Simulation summary

Crystal; System; Theory; Remark; Energy of segregation from the same kind of site in bulk NiAl to the most stable site (negative if bound) [eV]
Ru substituting for Ni at the Σ3 (112)[1-10] symmetric tilt grain boundary in CsCl-type NiAl; 1.24 solute atoms per nm²; r²SCAN; not checked against measurements; -0.11